Simulation summary

single Cr atom on freestanding 1T-HfS₂ monolayer with two S vacancies at nearest sites on opposite faces
functional: r²SCAN+rVV10
remark: this method missed its lab check
E_b at the lowest-energy site, relative to the free atom (positive = bound): 2.76 eV
penetration transition-state energy vs. free atom: -1.07 eV
relative energy of the deepest site (zero: Cr atom in its bulk): 0.99 eV
transition-state energy of through-layer migration, bulk chromium as reference: 2.68 eV
energy at the most stable site relative to an adatom on the pristine sheet: -0.36 eV
energy relative to an adatom on the pristine sheet at the transition state for passing through: 1.32 eV

one Re adatom on a free-standing one-layer h-BN sheet with a single B vacancy whose 3 rim atoms are O in place of the host atoms
functional: rev-vdW-DF2 on r²SCAN+rVV10 geometries
remark: the same calculation in r2SCAN+rVV10 missed its lab check; a second code binds it more weakly
E_b at the lowest-energy site, relative to the free atom (positive = bound): 0.58 eV

one Ti adatom on freestanding monolayer h-BN with a ring vacancy of six atoms whose 6 edge atoms each bear one H
functional: HSE06+rVV10 on r²SCAN+rVV10 geometries
remark: the same calculation in r2SCAN+rVV10 missed its lab check
E_b at the lowest-energy site, relative to the free atom (positive = bound): 0.73 eV
energy at the most stable site relative to an adatom on the pristine sheet: -0.04 eV

single In atom on free-standing graphene with a 3-atom vacancy cluster (trivacancy)
functional: HSE06+rVV10 on r²SCAN+rVV10 geometries
remark: the same calculation in r2SCAN+rVV10 missed its lab check
E_b at the lowest-energy site, relative to the free atom (positive = bound): 3.59 eV
penetration transition-state energy vs. free atom: -2.48 eV
energy at the most stable site relative to an adatom on the pristine sheet: -2.65 eV
energy relative to an adatom on the pristine sheet at the transition state for passing through: -1.54 eV

one magnesium atom on an unsupported 1T-phase TiS₂ monolayer with one sulfur vacancy on the upper side
functional: rev-vdW-DF2 on r²SCAN+rVV10 geometries
remark: the same calculation in r2SCAN+rVV10 missed its lab check; a site away from the opening is lower
E_b at the lowest-energy site, relative to the free atom (positive = bound): 2.16 eV
energy at the most stable site relative to an adatom on the pristine sheet: 0.27 eV

Al (Fm-3m, #225), Mn_Al-O_i pair, 108-site cell, d_pair = 3.41 Å, 2 host neighbors in common, CN(O–Al) = 4
functional: RPBE on rescaled r²SCAN geometries
remark: not checked against measurements; takes r2SCAN's k-mesh correction, which is too large for this functional; may not be converged with the k-mesh
binding energy E_b (positive values indicate an attractive interaction): -0.001 eV

individual Sn atom on a free-standing 1H-MoS₂ membrane with a hole of one Mo atom and the six S atoms bonded to it
functional: HSE06+rVV10 on r²SCAN+rVV10 geometries
remark: the same calculation in r2SCAN+rVV10 missed its lab check; the empty opening is metastable
E_b at the lowest-energy site, relative to the free atom (positive = bound): 7.75 eV
energy at the most stable site relative to an adatom on the pristine sheet: -6.60 eV

lone yttrium atom on a free-standing one-layer 1H-MoS₂ membrane with one vacant S column (two S atoms missing)
functional: RPBE on r²SCAN+rVV10 geometries
remark: the same calculation in r2SCAN+rVV10 missed its lab check
E_b at the lowest-energy site, relative to the free atom (positive = bound): 4.41 eV
penetration transition-state energy vs. free atom: 0.83 eV
energy at the most stable site relative to an adatom on the pristine sheet: -2.61 eV
energy relative to an adatom on the pristine sheet at the transition state for passing through: 2.63 eV